Calculated properties

formula & symmetry & system & lab value & method & result \\
\hline
w-indium mononitride & - & - & a = 3.533, c = 5.693 Å (hexagonal), density = 6.88 g/cm³ (hexagonal, 298 K) & PBEsol & lattice constant a 3.531 Å; lattice constant c 5.703 Å; density 6.948 g/cm³; mean distance to the nearest neighbour 2.152 Å; mean distance from In to its 4 nearest neighbours 2.155 Å \\
trigonal ZnCd$_{5}$S$_{3}$Se$_{3}$ & P3m1, no. 156 & - & - & r2SCAN & lattice constant a 4.185 Å; lattice constant c 20.69 Å \\
alpha-quartz SiO2 & P3221 & (0001) surface, 10.9 Å film & SiO2 (amorphous): ionisation energy = 9.4 eV & HSE06@PBE & ionization energy 9.7 eV \\
tetragonal NbTi$_{3}$ & I4/mmm, no. 139 & (1 0 0) face, 6.0 Å film & - & PBE & work function 4.0 eV \\